Calculations on LiTaO3 (Pnma) with DFT-r2SCAN (remark: doubtful: it includes the strain energy of another functional's geometry) yield a ΔEf of -2.9 eV atom⁻¹. Experiment gives LiTaO3 (hexagonal, R3c) a formation enthalpy of -1419.2 kJ/mol, or -2.9418 eV/atom (298 K).